* rhombohedral Ag2Li7N3 (R-3m), +1.8% shear strain between [1-100] and [0001]: DFT (PBE) ⟨dNN⟩ 2.058 Å, shortest center-to-vertex distance in the Ag coordination polyhedron 2.097 Å, longest Ag–neighbour distance in the first coordination sphere 2.102 Å